Calculated properties

| Crystal | Symmetry | Functional | Remark | Bulk over shear modulus | Longitudinal sound speed [km/s] | Transverse sound speed [km/s] | Mean sound speed [km/s] | Debye temperature [K] | Minimum lattice thermal conductivity [W/(m K)] |
|---|---|---|---|---|---|---|---|---|---|
| Sr₂Au₅Al₅ | Amm2 | DFT-r2SCAN | metallic, and in good metals electrons carry most of the heat | 2.20 | 3.92 | 2.08 | 2.33 | 253 | 0.60 |
| LiEuPS₄ | I4₁/acd | DFT-r2SCAN | - | 1.84 | 3.91 | 2.19 | 2.44 | 254 | 0.57 |
| Ge₃Sb₄O₁₂ | I4̄3d | DFT-r2SCAN | - | 0.97 | 4.13 | 2.72 | 2.97 | 355 | 0.86 |
| rubidium tetratitanate | C2/m | DFT-r2SCAN | - | 2.04 | 5.58 | 3.03 | 3.39 | 418 | 1.1 |